Calculated properties

With HSE06, we obtain for the Ca_In defect in cubic In2O3 (charge +1, spin 1, on the In site with 6 O at a mean 2.18 Å, about Ci symmetry, nucleus: In with 6 O at 2.14 to 2.20 Å, 2.15 Å from the atom with the most spin, mean of 2 alike) (remark: a lower, rearranged state exists; the isotropic part lacks core polarization) a ¹¹⁵In isotropic hyperfine constant of -77.8 MHz and a ¹¹⁵In anisotropic HF coupling A_aniso (A∥ = A_iso + 2A_aniso) of -1.97 MHz.